Computed values

Compound	Case	Method	Remark	Result
Ca-doped m-Hf0.5Zr0.5O2 (P21/c), 6.25 cat% Ca, with 3.12% compensating O vacancies	epitaxially strained to the (001) plane of the polar phase at 0% biaxial strain, in its own lowest-energy orientation, single Hf15Zr15Ca2O62 SQS	r2SCAN meta-GGA	not checked against measurements	shortest edge of the pseudocubic cell 5.056 Å; middle edge of the pseudocubic cell 5.272 Å; longest edge of the pseudocubic cell 5.318 Å
bare α-Al2O3(0001)	recoil ejection of Al from the surface, T = 0 K, cell area A = 1.37 nm², outward recoil ⊥ surface, outermost Al bound to 3 substrate O atoms	r2SCAN meta-GGA	not checked against measurements	frozen-atom removal energy (to take neutral Al far away with every atom frozen) 14.37 eV
gaseous In(OH)2⁺	singlet, cation of: dihydroxoindium	ωB97X-D3(BJ)	-	Hirshfeld charge on the In atom 1.20 e; Hirshfeld charge on each hydroxo ligand -0.10 e
otherwise H-saturated Si(111) surface	band of the symmetric P-H stretch of PH2 bonded to Si (one mode per cell) at the reacting site after the step PH3(g) → PH2* + H* (at two neighbouring top atoms (bare Si and bare Si)), 1.2 nm² supercell	rev-vdW-DF2	not checked against measurements; the product may have lower forms	infrared intensity (per cell, field normal to the surface) 2.6 km/mol
hcp Ru (10-13)[1-210] symmetrical tilt grain boundary containing C	interstitially segregated, 4.5 solute atoms per square nanometre	r2SCAN meta-GGA	-	shortest C-Ru distance 2.07 Å; Bader charge of the C solute -0.81 e; expansion normal to the boundary, relative to the clean one 0.15 Å
gaseous WO2(NEtMe)2⁻	doublet, anion of: bis(ethylmethylamido)dioxotungsten	ωB97X-D3(BJ)	-	W-O distance (center to ligand) 1.754 Å; W-N distance (center to ligand) 2.031 Å; N-W-N angle 90 degrees; smallest N-W-O angle 110 degrees; largest N-W-O angle 114 degrees; O-W-O angle 117 degrees
dissociative ionization of gaseous ZrCl4(CO) into ZrCl3(CO) + Cl⁺ + 2 e⁻ by electron impact	-	ωB97M-V//ωB97X-D3(BJ)	not checked against measurements	thermochemical threshold energy at 0 K 17.51 eV
polar orthorhombic (Pca21) ZrO2 with Sc on 3.12% of the cation sites and F on 1.56% of the anion sites	stress-free, one quasi-random Zr31ScO63F cell, single domain, axis 1 the long one and 3 along the polarization as counted from fluorite	r2SCAN+rVV10	-	clamped-ion piezoelectric constant e33 0.64 C/m²; internal-strain part of the piezoelectric constant e33 -2.22 C/m²; clamped-ion elastic constant C33 419 GPa
[Pb(NH2OH)(OH)(H2O)4]+ (solvent: water)	distorted pentagonal pyramidal, singlet, ligand bound by 1 amine N, protonated at O on N; ligand, in any protonation state: hydroxylamine	ωB97M-V/SMD//B3LYP-D4 with no outer waters	-	Wiberg bond order from Pb to the ligand's amine N 0.30; Wiberg bond order from Pb to hydroxide 0.52; lowest Wiberg bond order from Pb to water 0.11; highest Wiberg bond order from Pb to water 0.19
IrF3 on Al/Ir-terminated IrAl(110)	-	detailed balance with unit sticking on r2SCAN+rVV10//rev-vdW-DF2	the same calculation in rev-vdW-DF2 missed its lab check on binding energies	log10 of the desorption rate constant in s⁻¹ (200 °C) -39.2; log10 of the desorption rate constant in s⁻¹ (300 °C) -29.1; log10 of the desorption rate constant in s⁻¹ (400 °C) -22.1
amorphous SiO2 with 4.1 OH per nm²	reaction O-[C3H9Si]* + Ru(EtCp)2 → O-Ru(EtCp)* + [C3H9Si]EtCp (Ru(EtCp)2 = bis(ethylcyclopentadienyl)ruthenium) at a full inhibitor layer of (dimethylamino)trimethylsilane (bound by SiMe3(NMe2) + H* → SiC3H9* + C2H7N; 2.8 per nm²), less one molecule per cell,, 1.45 nm² cell, gas at 10 Pa	transition-state theory on ωB97M-V//r2SCAN+rVV10	not checked against measurements; a higher saddle may lie on the way; from a constrained structure, not a true saddle; one patch of a glass that a learned potential made; the separated products may be too high; the slab has a lower form; with estimated vibrations	log10 of the net rate per site in s⁻¹, ignoring competing reactions (150 °C) -41.8; log10 of the net rate per site in s⁻¹, ignoring competing reactions (250 °C) -34.2; log10 of the net rate per site in s⁻¹, ignoring competing reactions (350 °C) -29.2
gas-phase reaction Ta(NMe2)2 → Ta(NMe2) + NMe2	-	a collision-limit estimate on PBE0-D3(BJ)	not checked against measurements	log10 of an upper bound on the high-pressure rate constant in s⁻¹ (200 °C) -23.1; log10 of an upper bound on the high-pressure rate constant in s⁻¹ (300 °C) -15.6; log10 of an upper bound on the high-pressure rate constant in s⁻¹ (400 °C) -10.4